| Crystal | System | Theory | Remark | Result |
|---|---|---|---|---|
| hexagonal lanthana | hydrogen in an interstitial position, charge 0, spin 1/2, about D3d symmetry, nucleus: La with 7 O at 2.37 to 2.74 Å and 1 H at 2.74 Å, 2.74 Å from the atom with the most spin, mean of 6 alike | r²SCAN on HSE06 geometries | this charge is never the stable one; the isotropic part lacks core polarization | isotropic ¹³⁹La hyperfine coupling a -18.0 MHz; axial ¹³⁹La hyperfine coupling b (A∥ = a + 2b) 0.62 MHz |
| Si0.5Ge0.5(100)-(2×1) with its dimer atoms each bearing one Cl | etch step Cl2(g) → Cl (held as an anion, near the surface but with no covalent bond to it) + Cl (on the site's own Si and its neighbour Ge), with the surface's Si-Ge (the named bond) parted (the first reaction of Cl2 near the Si-Ge dimer bond of (*Ge)(*GeCl)(*Si)SiCl), 1.22 nm² cell | transition-state theory on HSE06-D3(BJ)//r²SCAN+rVV10 | r2SCAN+rVV10 missed its lab check on barriers; another bond may react more easily; one random arrangement of the alloy | log10 of the rate of crossing the barrier in s⁻¹ (from the gas at 1 Torr, per free site, 25 °C) -6.4; log10 of the rate of crossing the barrier in s⁻¹ (from the gas at 1 Torr, per free site, 250 °C) -2.6; log10 of the rate of crossing the barrier in s⁻¹ (from the gas at 1 Torr, per free site, 600 °C) -0.4; log10 of the rate constant of crossing the barrier in s⁻¹ (from the adsorbed state, 25 °C) 0.3; log10 of the rate constant of crossing the barrier in s⁻¹ (from the adsorbed state, 250 °C) 5.2 |